Calculated properties

## TiNi2Cu (Pmmn), (001)-oriented surface, film thickness 13.1 Å
DFT (LDA) results
density of states within about 0.2 eV of the Fermi energy: 0.631 states/eV per atom

## BeZnS2 (Pmn21), (010)-oriented surface, film thickness 7.2 Å
HSE12s results
theoretical bandgap energy: 4.2 eV